Rb2ScAgBr6 [Fm-3m] (+4.5% biaxial strain in the (111) plane, other dimensions held) was studied in DFT-PBE (remark: doubtful), where its hole mass (harmonic mean over directions) equals 0.776 m_e.